Computed values

## Al diffusion along the (20-21)[1-210] symmetric tilt grain boundary in hcp Ru
RPBE results
remark: the same calculation in r2SCAN missed its lab check
segregation energy from its most stable site in bulk Ru (negative if bound): -0.57 eV